Calculated properties

With PBEsol, we obtain for selenium-site chlorine (ClSe) in a sheet of GeSb2SeTe3 (1 in 4) (remark: doubtful) a WF of 4.96 eV.
Calculations on TaNb2N3 in Cm with PBEsol yield a unit-cell edge length a of 7.651 Å, a cell length b of 2.931 Å and a lattice parameter c of 5.828 Å.